PBE gives a sheet of VReSe2S2 (-1% uniaxial strain in its plane, at right angles to a shortest lattice vector) (remark: doubtful) an ionisation energy of 5.35 eV.

r²SCAN predicts that a freestanding sheet of gallium(II) sulfide has an ionisation energy of 6.41 eV.

r2SCAN+rVV10 predicts that a freestanding sheet of MoSSe (remark: doubtful) has an ionisation energy of 6.22 eV.

PBEsol predicts that a freestanding sheet of Ti2ZrHf2S10 has an ionisation energy of 6.08 eV.

PBEsol gives a freestanding sheet of InBiSnTe4 (biaxial in-plane strain ε = +1.5%) (remark: doubtful) an ionisation energy of 4.90 eV.

PBE+D3 predicts that a freestanding sheet of bismuth(III) sulfide (uniaxial Δa/a0 = +6% at fixed transverse dimensions, with a the shortest lattice vector) has an ionisation energy of 6.48 eV.

HSEsol predicts that a freestanding sheet of BiSbTe3 (remark: doubtful) has an ionisation energy of 5.44 eV.

LAK gives a freestanding sheet of ordered Mo0.5W0.5S2 (in-plane uniaxial ε = +4.5%, ⊥ shortest lattice translation) an ionisation energy of 5.95 eV.

PBE0@PBE predicts that a freestanding sheet of BiSbSe3 (biaxial in-plane strain ε = +2.25%) (remark: doubtful) has an ionisation energy of 6.43 eV.

r²SCAN gives a freestanding sheet of Sb2SeTe2 (biaxial in-plane strain ε = -1.5%) (remark: doubtful) an ionisation energy of 5.38 eV.

r²SCAN predicts that a freestanding sheet of GeSb2Se2Te2 (in-plane uniaxial ε = +2%, ⊥ shortest lattice translation) (remark: doubtful) has an ionisation energy of 4.55 eV.

r²SCAN predicts that a freestanding sheet of GeSb2Se4 (remark: doubtful) has an ionisation energy of 4.97 eV.